Calculated properties

At the r2SCAN+rVV10 level, a substrate-free Hf0.5Zr0.5O2 film with a thickness of 8 cation layers, cut parallel to the (011) plane of the polar Pca21 crystal (polar axis c, Hf and Zr in alternate planes, with 3 H2O taken up on each face per 37 Å² cell) (remark: not checked against measurements) shows an energy of the crystal that it was cut from relative to the bulk monoclinic (P21/c) phase of 38.7 meV per cation.
At the LDA on r2SCAN+rVV10 geometries level, a freestanding ZrO2 thin film with (111) surfaces and 2 cation layers derived from the cubic P-43m structure (bare) (remark: not checked against measurements) shows an energy of the crystal that it was cut from relative to the bulk monoclinic (P21/c) phase of 65.1 meV per cation.
According to r2SCAN on r2SCAN+rVV10 geometries, an isolated slab with 6 metal-atom layers built from bulk P42/nmc HfO2 in the (110) orientation (indexed on a 3.6 × 3.6 × 5.2 Å cell, with 2 HF taken up on each face per 26 Å² cell) (remark: not checked against measurements) has an energy of the crystal that it was cut from relative to the bulk monoclinic (P21/c) phase of 147.5 meV per cation.